Computed values

tetragonal ordered Mg0.4Zn0.6S0.8Se0.2 (I-4m2, no. 119); vdW-DF2; conduction-band effective mass: 0.18 m_0
Li2Ga2SeTe3 (C2); DFT-LDA (remark: doubtful); conduction-band effective mass: 0.45 m_0
hexagonal AgCsTe (P-6m2, no. 187); HSE06 hybrid DFT; conduction-band effective mass: 0.14 m_0
CsNaH2I4 (I422); DFT (PBEsol); conduction-band effective mass: 0.34 m_0
Y4O4IBr3 (Cm); rVV10; conduction-band effective mass: 1.27 m_0
monoclinic SnSeS4 (P2/m, no. 10); rVV10; conduction-band effective mass: 0.32 m_0
trigonal Rb2CsAt3 (P-3m1, no. 164); rSCAN; conduction-band effective mass: 0.29 m_0
MgCdZn2O4 (P3m1); r2SCAN+D3(BJ); conduction-band effective mass: 0.23 m_0